Calculated properties

orthorhombic Gd<sub>2</sub>Ni<sub>2</sub>In in Cmmm, No. 65 by r2SCAN => d ln μ/d ln V of the magnetic moment μ 0.01, bulk modulus under hydrostatic loading 80.3 GPa
orthorhombic Ca<sub>2</sub>IrO<sub>4</sub> in Cmmm, No. 65 by r2SCAN => d ln μ/d ln V of the magnetic moment μ 0.07, bulk modulus under hydrostatic loading 106 GPa
tetragonal Ti<sub>4</sub>NbMn<sub>5</sub> in P4/mmm, No. 123 by r2SCAN => d ln μ/d ln V of the magnetic moment μ 3.05, bulk modulus under hydrostatic loading 110 GPa
cubic Ti<sub>6</sub>In<sub>2</sub>C in Fm-3m, No. 225 by r2SCAN => d ln μ/d ln V of the magnetic moment μ 4.07, bulk modulus under hydrostatic loading 112 GPa
Ba3Fe2Ge4O14 in C2 by r2SCAN+U => d ln μ/d ln V of the magnetic moment μ 0.08, bulk modulus under hydrostatic loading 88.5 GPa
tetragonal Sc<sub>2</sub>Ti<sub>2</sub>Sb<sub>2</sub>N in I4/mmm, No. 139 by r2SCAN => d ln μ/d ln V of the magnetic moment μ 4.87, bulk modulus under hydrostatic loading 100 GPa
cubic Mg<sub>4</sub>Co<sub>7</sub>As<sub>6</sub> in Im-3m, No. 229 by r2SCAN => d ln μ/d ln V of the magnetic moment μ 5.05, bulk modulus under hydrostatic loading 126 GPa
rhombohedral Sc<sub>4</sub>CoRu<sub>2</sub>Ga in R-3m, No. 166 by r2SCAN => d ln μ/d ln V of the magnetic moment μ 2.29, bulk modulus under hydrostatic loading 119 GPa
hexagonal La<sub>5</sub>Sn<sub>3</sub>S in P6<sub>3</sub>/mcm, No. 193 by r2SCAN => d ln μ/d ln V of the magnetic moment μ 0.38, bulk modulus under hydrostatic loading 56.2 GPa
orthorhombic Ti<sub>6</sub>InSb in Amm2, No. 38 by r2SCAN => d ln μ/d ln V of the magnetic moment μ 1.94, bulk modulus under hydrostatic loading 114 GPa
tetragonal BaLaIn in P4/nmm, No. 129 by r2SCAN => d ln μ/d ln V of the magnetic moment μ 0.36
tetragonal Cr<sub>3</sub>P in I-4, No. 82 by r2SCAN => d ln μ/d ln V of the magnetic moment μ 1.70, bulk modulus under hydrostatic loading 108 GPa
tetragonal V<sub>5</sub>Ni<sub>4</sub>Pd in P4/mmm, No. 123 by r2SCAN => d ln μ/d ln V of the magnetic moment μ 7.25, bulk modulus under hydrostatic loading 193 GPa
Zr2MnPd9 in P4/mmm by r2SCAN => d ln μ/d ln V of the magnetic moment μ 0.19, bulk modulus under hydrostatic loading 174 GPa
tetragonal TmTi<sub>2</sub>Ga<sub>4</sub> in I4/mmm, No. 139 by r2SCAN (remark: 4f moments left out) => d ln μ/d ln V of the magnetic moment μ 1.27, bulk modulus under hydrostatic loading 103 GPa
cubic Ni<sub>2</sub>PdSe<sub>4</sub> in Fd-3m, No. 227 by r2SCAN => d ln μ/d ln V of the magnetic moment μ 8.15, bulk modulus under hydrostatic loading 99.1 GPa